DFT results

Ra4Ge2O (P21/m) was studied in r²SCAN, where its mean atomic volume equals 38.4 Å³ per atom.